Computed values

According to r2SCAN+rVV10, a free-standing (001) slab of polar orthorhombic (Pca21) HfO$_2$ with 6 cation layers (polar c axis, 2 F⁻ adsorbed on the positive surface and 2 O replaced by F on the negative surface per 26 Å² cell, faces labeled by the as-cut polarization) (remark: not checked against measurements; the film left that phase as it relaxed, and what it became depends on the search) has an average bond length in cation layer 1 from the positive polar surface of 2.079 Å, an average bond length in cation layer 2 from the positive polar surface of 2.124 Å, an average bond length in cation layer 3 from the positive polar surface of 2.124 Å, an average bond length in cation layer 4 from the positive polar surface of 2.124 Å, an average bond length in cation layer 5 from the positive polar surface of 2.124 Å and an average bond length in cation layer 6 from the positive polar surface of 2.079 Å.

According to r2SCAN+rVV10, an unsupported 8-cation-layer Hf$_{0.5}$Zr$_{0.5}$O$_2$ (-101) slab cleaved from the monoclinic P21/c phase (clean slab, biaxial strain ε = -1.5%, Hf planes alternating with Zr planes) (remark: not checked against measurements) has an average bond length in cation layer 1 from the surface (averaged over both surfaces) of 2.082 Å, an average bond length in cation layer 2 from the surface (averaged over both surfaces) of 2.127 Å, an average bond length in cation layer 3 from the surface (averaged over both surfaces) of 2.128 Å and an average bond length in cation layer 4 from the surface (averaged over both surfaces) of 2.125 Å.

According to r2SCAN+rVV10, a vacuum-separated ZrO$_2$ (101) slab containing 5 cation planes and constructed from the tetragonal structure (space group P42/nmc) (indices referred to a 3.6 × 3.6 × 5.2 Å cell, 1 × (2 N substituting for 3 O) per 45 Å² surface cell on each side) (remark: not checked against measurements; it may have no barrier to the lower form; only metastable) has a layer-averaged bond length for cation layer 1 (layer 1 at the face with the higher vacuum level) of 2.128 Å, a layer-averaged bond length for cation layer 2 (layer 1 at the face with the higher vacuum level) of 2.164 Å, a layer-averaged bond length for cation layer 3 (layer 1 at the face with the higher vacuum level) of 2.145 Å, a layer-averaged bond length for cation layer 4 (layer 1 at the face with the higher vacuum level) of 2.160 Å and a layer-averaged bond length for cation layer 5 (layer 1 at the face with the higher vacuum level) of 2.120 Å.